[r²SCAN] monoclinic BiInS3 (#11): electronic permittivity by r2SCAN = 8.98
[r²SCAN] rhombohedral ZnAlAsS (#160): electronic permittivity by r2SCAN = 6.76
[r²SCAN] tetragonal YIn(PO4)2 (#119): electronic permittivity by r2SCAN = 3.21
[r²SCAN] double perovskite Ba2LuNbO6: electronic permittivity by r2SCAN = 4.54